Calculations on K:ZrO2 in the antipolar Pbca phase, 6.25 cation% K, with compensating V_O on 4.69% of O sites (σ = 0, single SQS configuration, Zr30K2O61) with HSE06 on r2SCAN+rVV10 geometries (remark: not checked against measurements; a more distorted form of the stress-free polar phase is lower) yield a ΔE vs. Pca2_1 of -19.6 meV per formula unit.
With DFT-PBEsol, we obtain for Ho:Hf0.5Zr0.5O2 in the antipolar Pbca phase, 18.8 cation% Ho, with compensating V_O on 4.69% of O sites (σ = 0, single SQS configuration, Hf13Zr13Ho6O61) (remark: not checked against measurements; the polar phase is strongly distorted; a more distorted form of the stress-free polar phase is lower; the antipolar phase is strongly distorted; a more distorted form of the stress-free antipolar phase is lower) a ΔE vs. Pca2_1 of -17.1 meV per formula unit.
With r2SCAN+rVV10, we obtain for non-polar orthorhombic (Pbcn) HfO2 with N on 3.12% of the anion sites and H on 3.12% of the anion sites (fully relaxed Hf32O60N2H2 supercell) (remark: not checked against measurements) a ΔE vs. Pca2_1 of 95.9 meV per formula unit.
Calculations on antipolar orthorhombic (Pbca) ZrO2 with Ba on 6.25% of the cation sites and Nb on 12.5% of the cation sites (stress-free, one quasi-random Zr26Nb4Ba2O64 cell) with DFT-PBEsol (remark: not checked against measurements) yield a ΔE vs. Pca2_1 of -13.6 meV per formula unit.
With DFT (LDA), we obtain for antipolar Pbca HfO2 co-doped with 12.5% La and 6.25% Si on the cation sublattice and charge-compensated by 3.12% vacancies on the O sublattice (σ = 0, single SQS configuration, Hf26La4Si2O62) (remark: not checked against measurements) a ΔE vs. Pca2_1 of -5.7 meV per formula unit.
Calculations on tetragonal (P42/nmc) HfO2 with Y on 3.12% of the cation sites and P on 3.12% of the cation sites (stress-free, one quasi-random Hf30YPO64 cell) with HSE06 on r2SCAN+rVV10 geometries (remark: the same calculation in r2SCAN+rVV10 missed its lab check) yield a ΔE vs. Pca2_1 of -12.7 meV per formula unit.
Calculations on antipolar orthorhombic (Pbca) Hf0.5Zr0.5O2 with Ge on 3.12% of the cation sites and Ce on 3.12% of the cation sites (stress-free, one quasi-random Hf15Zr15GeCeO64 cell) with HSE06 on r2SCAN+rVV10 geometries (remark: not checked against measurements) yield a ΔE vs. Pca2_1 of 9.4 meV per formula unit.
Calculations on the antipolar Pbca phase of HfO2 with Sc and W substituted on 6.25% and 3.12% of the cation sites, respectively (σ = 0, single SQS configuration, Hf29Sc2WO64) with DFT-PBEsol (remark: not checked against measurements) yield a ΔE vs. Pca2_1 of -14.6 meV per formula unit.
Calculations on (Ta, N)-codoped ZrO2 in the antipolar Pbca structure (6.25% cation and 3.12% anion substitution, respectively) (σ = 0, single SQS configuration, Zr30Ta2O62N2) with DFT-PBEsol (remark: not checked against measurements) yield a ΔE vs. Pca2_1 of -9.6 meV per formula unit.
Calculations on monoclinic (P21/c) Hf0.5Zr0.5O2 with Ga on 3.12% of the cation sites and P on 3.12% of the cation sites (stress-free, one quasi-random Hf15Zr15GaPO64 cell) with HSE06 on r2SCAN+rVV10 geometries (remark: not checked against measurements) yield a ΔE vs. Pca2_1 of -72.8 meV per formula unit.
With DFT (LDA), we obtain for Al,W:HfO2, orthorhombic Pbcn, 6.25% Al + 3.12% W on cation sites (σ = 0, single SQS configuration, Hf29Al2WO64) (remark: not checked against measurements) a ΔE vs. Pca2_1 of 78.8 meV per formula unit.
With r2SCAN+rVV10, we obtain for monoclinic (P21/c) Hf0.5Zr0.5O2 with Zn on 6.25% of the cation sites and W on 6.25% of the cation sites (stress-free, one quasi-random Hf14Zr14Zn2W2O64 cell) (remark: not checked against measurements) a ΔE vs. Pca2_1 of -33.0 meV per formula unit.